Calculated properties

According to HSE06@PBE, a (001)-oriented surface of diamond cubic elemental silicon [Fd-3m, cubic] (9.6 Å film, hydrogen-capped) has a conduction band minimum below the vacuum level of 3.50 eV.

At the AM05 level, RbLi4La [P6/mmm, hexagonal] shows a mean density of states in a window of roughly ±0.2 eV centred on E_F of 0.829 states/eV per atom.

According to GGA-PBEsol, a (0001) film of Ti3Pb (about 10 Å thick, with In for the outermost Pb) has a mean density of states in a window of roughly ±0.2 eV centred on E_F of 1.311 states/eV per atom, a degree of spin polarisation around E_F of 12.47 % and a maximum local spin moment of 0.502 μB.

At the r²SCAN level, a neutral Zn vacancy (site 2 of 4) in 8H-ZnS [P63mc] (48-atom cell) shows a mean outward NN displacement Δr around the defect of -0.048 Å and a greatest distance moved by any host atom of 0.090 Å.

According to r²SCAN, a substitutional iron impurity at the aluminum site in ScAl [R-3m, rhombohedral] (under +4.5% of biaxial strain in the (111) plane, 1 in 16) has a mean density of states in a window of roughly ±0.4 eV centred on E_F of 0.525 states/eV per atom, a degree of spin polarisation around E_F of 1.66 %, a total magnetization of the cell of 1.431 μB and a maximum local spin moment of 2.688 μB.

At the GGA-PBE level, the (010) surface of BiSc2N3 [Immm] (9.6 Å film) shows an avg. NN distance r_NN of 2.193 Å, a slab thickness between the outermost nuclei of 7.473 Å and a closest atom–atom distance of 2.153 Å.

According to MACE-MPA-0 (machine-learned potential), HfZrSiGeO8 [I-4, tetragonal] has a bulk modulus B_0 of 217 GPa.

According to GGA-PBE, a two-dimensional (2D) nanosheet of HfTiS2Se2 [P2/m, monoclinic] (2 layers) has a work function φ of 5.52 eV.

At the PET-OMat-S+D3(BJ) (machine-learned potential) level, a two-dimensional (2D) nanosheet of Cd2HgCl6 [C2/m, monoclinic] (1 layer) shows an E_form of -1.12 eV atom⁻¹.

At the r2SCAN+D3(BJ) level, a sheet of Cu2SO4 [Fddd] (1 layer) shows a hole effective mass m_h* harmonically averaged over directions of 2.134 m0.

At the PET-OMat-S (machine-learned potential) level, Hg2In [I4/mmm, tetragonal] shows a minimum optical phonon frequency ω_min at the Γ point (imaginary modes negative) of 46.46 1/cm.

At the GGA-PBEsol level, a (11-20)-oriented surface of InAlN2 [P3m1, trigonal] (8.3 Å film) shows a conduction band minimum below the vacuum level of 4.48 eV.